Simulation summary

With PBEsol, we obtain for a neutral Cl vacancy in K2WCl4Br2 [I4/m] (36-atom cell, from the pure elements) a formation energy E_f of 2.8 eV.

Calculations on SrTeF6(100) surface [No. 12] (13.4 Å thick film) with PBEsol yield a conduction band minimum below the vacuum level of 2.7 eV.

Calculations on Fe5Co4 [I4/mmm] with PBEsol yield a transverse elastic wave velocity in the polycrystal of 3.502 km/s and an elastic Debye temperature θ_D of 523.5 K.

With r2SCAN+D3(BJ)+SOC, we obtain for Sc2BiSe [No. 12] a density of electronic states g(E) within roughly 0.4 eV on either side of the Fermi level of 0.500 states/eV per atom.

Calculations on a neutral Ga vacancy in ordered In0.5Ga0.5As0.5Sb0.5 [No. 31] (32-atom host supercell) with HSE06 yield a computed HOMO-LUMO gap of 0.000 eV.

With HSE06, we obtain for a neutral P-on-In antisite in InGa2P2Sb [No. 8] (36-atom supercell, referenced to the pure elements) (remark: doubtful: it includes the strain energy of another functional's geometry) a formation energy E_f of 2.8 eV.

With HSE06, we obtain for NiAu3(110) surface [No. 123] (4.1 Å thick film) (remark: doubtful) an E_vac − E_F of 5.2 eV.

With PBEsol, we obtain for Ca3Co4Ga2(010) surface [No. 12] (6.1 Å thick film) a density of electronic states g(E) within roughly 0.2 eV on either side of the Fermi level of 0.967 states/eV per atom, a spin polarisation in the vicinity of the Fermi level of -45.36 % and a maximum local spin moment of 1.217 μB.

Calculations on Sc2BiSbO8(010) surface [No. 65] (10.4 Å thick film) with HISS (remark: doubtful: it includes the strain energy of another functional's geometry) yield a γ_surf of 0.8 J/m2.

Calculations on Hg substituting for Zn in SrPt2ZnIn [I-4m2] (1 in 5) with WC yield a density of electronic states g(E) within roughly 0.4 eV on either side of the Fermi level of 0.432 states/eV per atom.

Calculations on Ru2Ni3Al5 [Cmmm] with r2SCAN yield a density of electronic states g(E) within roughly 0.2 eV on either side of the Fermi level of 0.448 states/eV per atom.

With r2SCAN, we obtain for Rb2SnBrCl5 [No. 107] a maximum zone-centre vibrational frequency of the computational cell of 303.1 1/cm and an enthalpy of mixing ΔH_mix from the Fm-3m end members Rb2SnBr6 and Rb2SnCl6 of 3.310 meV atom⁻¹.

With PBEsol, we obtain for Ga5NP4 [No. 44] (remark: doubtful: the gap is so narrow that the bands may be inverted) a hole conductivity effective mass (directional harmonic mean) of 0.335 m_e.

With HSE06, we obtain for the (110) surface of TaPd5Al4 [P4/mmm] (6.3 Å film) a computed E_gap of 0.0 eV.

With r2SCAN, we obtain for the (100) surface of MnTiO3 [Pnma] (10.6 Å film) (remark: not the ground state) a conduction band minimum below the vacuum level of 3.4 eV.

With PBEsol, we obtain for Ti5Ru [P63/mmc] a C33 of 206.9 GPa, a C44 of 41.06 GPa, a Poisson's ratio (Voigt–Reuss–Hill average) of 0.361, a longitudinal acoustic velocity (polycrystalline average) of 5.773 km/s, a transverse elastic wave velocity in the polycrystal of 2.693 km/s and an elastic Debye temperature θ_D of 356.5 K.

With HSE06, we obtain for Hg substituting for Ag (site 2 of 2) in Sc3PdAg3O8 [C2/m] (1 in 6) a computed largest eigenvalue gap in the neighborhood of the Fermi level of 1.024 eV, a computed HOMO-LUMO gap of 0.000 eV, a net spin magnetization integrated over the cell of 1 μB and a maximum local spin moment of 0.353 μB.

Calculations on Cl-site Se (4-fold site) in Rb2AgBiCl6 (rubidium silver bismuth chloride) [No. 87] (substituted fraction x = 1/18) with r2SCAN yield an a of 7.374 Å, a c of 11.07 Å, an average of the 2 shortest interatomic distances from the doping site of 2.602 Å and a relative change in mean atomic volume of -0.244 %.

Calculations on Sn substituting for Ta in 2H-TaS2 [P63/mmc] (1 in 8) with r2SCAN-L (remark: doubtful: it includes the strain energy of another functional's geometry) yield a substitution energy of 4.1 eV.

Calculations on the (110) surface of MnFe2CoNi2 [P4/mmm] (5.2 Å film) with PBEsol yield a computed E_gap of 0.0 eV.

Calculations on Sn3Ge3Se3STe2 [No. 8] with SG4 (remark: doubtful: it includes the strain energy of another functional's geometry) yield an enthalpy of mixing ΔH_mix from the Cm end members Sn3Ge3Se4Te2 and Sn3Ge3S4Te2 of -0.394 meV atom⁻¹.

With HSE06, we obtain for a neutral Li vacancy in LiCuAl2Se4 [No. 82] (64-atom supercell, referenced to the pure elements) (remark: doubtful: it includes the strain energy of another functional's geometry) a formation energy E_f of 3.4 eV.

Calculations on Cl substituting for Br in Ca3Cu2O4Br2 [I4/mmm] (10% Cl) with PBEsol+D3(BJ) yield a density of electronic states g(E) within roughly 0.4 eV on either side of the Fermi level of 0.147 states/eV per atom.

With LDA, we obtain for Cs2ClF [No. 123] a maximum zone-centre vibrational frequency of the computational cell of 169.6 1/cm.